First-principles data

Hg5STe4 [R3m] | Stillinger-Weber (force field) (remark: without LO-TO splitting) | highest Γ-point phonon frequency 312 cm^-1
V2NaO4 [Fd-3m] | DFT-LDA | maximum local spin moment 1.073 μ_B
SnSi2O6 [C2], on the lattice of GeSi2O6 | DFT-LDA (remark: doubtful) | directional harmonic mean hole mass ⟨1/m_h*⟩⁻¹ 2.411 m_0
Bi2MnTe4 [R-3m] | r2SCAN meta-GGA | magnetic moment 0.71 μB/atom
ReSSe [P-3m1], +2% biaxial strain in the (0001) plane, other dimensions held | r²SCAN+rVV10 | mean density of states in a window of roughly ±0.2 eV centred on E_F 0.707 states/eV per atom
GaInSb2 [P3m1] | PET-MAD-S 1.6 (machine-learned potential) | formation energy per atom -0.20 eV atom⁻¹
ScIn3Al2N6 [P3m1], +4.5% uniaxial strain along [0001] | DFT (PBEsol) | calculated direct band gap 0.472 eV
La2NiAlO6 [R-3] | PET-OMat-S (machine-learned potential) (remark: without LO-TO splitting) | highest Γ-point phonon frequency 622 cm^-1
Si5C3 [P-43m], +3% biaxial strain in the (001) plane | Tersoff (force field) (remark: without LO-TO splitting) | highest Γ-point phonon frequency 1384 cm^-1
Zn5MgO6 [P-3m1], -1% uniaxial strain along [11-20] | PET-OMAD-S (machine-learned potential) | V/N 9.6 Å³/atom
Ni9CoCu2O16 [P-4m2] | PBE+U | magnetic moment 0.04 μB/atom
HgSbSe2 [R-3m], on the lattice of HgSbS2 | r2SCAN meta-GGA | mean density of states in a window of roughly ±0.2 eV centred on E_F 0.429 states/eV per atom | ⟨v_F⟩ 7.633 10⁵ m/s
Hf2LaNaO6 [P4/mmm] | SevenNet-0 (machine-learned potential) | G_H 79.41 GPa | polycrystalline Young's modulus (Hill) 206.2 GPa | elastic stiffness coefficient c11 310.1 GPa | elastic stiffness coefficient c12 75.20 GPa | elastic stiffness coefficient c13 109.0 GPa | elastic stiffness coefficient c33 335.7 GPa
B5P3As2 [R3m] | DFT (PBEsol) | electron band mass 0.30 m_0
NiTlSb2 [P-4m2], on the lattice of TlAlSb2 | DFT (PBEsol) | incompressibility 15 GPa
Al4In4As3Sb5 [Pmm2] | TPSS | calculated direct band gap 0.436 eV
tetragonal WO3 [P4/ncc], +3.6% biaxial strain in the (001) plane, other dimensions held | PBE0@PBE | calculated energy band gap 2.77 eV; vs observed: unstrained WO3 (monoclinic, P21/c): band gap = 2.8 eV
Cu3InO2 [R-3m], +3.6% biaxial strain in the (0001) plane | DFT (PBEsol) | V/N 15.7 Å³/atom
Ca2K3Cl7 [I4/mmm] | MACE-MPA-0 (machine-learned potential) | min. optical phonon freq. at Γ (imag. as negative) -30.46 cm^-1
Sn2CuAu [P-3m1], -1.2% uniaxial strain along [0001] | DFT (PBE) | V/N 21.6 Å³/atom
Zr2HfSe6 [P-3m1], at 2 GPa | DFT (PBEsol) (remark: doubtful) | mean density of states in a window of roughly ±0.2 eV centred on E_F 0.408 states/eV per atom
Zr3HfBa4O12 [Im-3m], +2% biaxial strain in the (001) plane | DFT (PBEsol) | calculated direct band gap 3.143 eV
AlBaSiH [P3m1], -0.8% biaxial strain in the (0001) plane | PET-MAD-S 1.6 (machine-learned potential) | min. optical phonon freq. at Γ (imag. as negative) 140.2 cm^-1
TiNbHf2O8 [P-42m], -1.5% biaxial strain in the (001) plane | DFT (PBEsol) (remark: doubtful: the cells may be in different spin or electronic states, so their differences needn't come from the stated change) | lattice constant c 4.990 Å | D_calc 8.472 g cm⁻³ | ⟨d_NN⟩ 1.954 Å | d_min(Ti–first shell) 1.865 Å | largest Ti–ligand distance in the first coordination shell 1.865 Å | lattice strain perpendicular to the (001) planes 0.575 %